First-principles data

Calculations on trigonal Cd2Al2Se3Te2 [P-3m1] (+3% biaxial strain parallel to (0001), zero out-of-plane strain) with rMS-RPBEl yield a computed minimum direct band gap of 1.335 eV.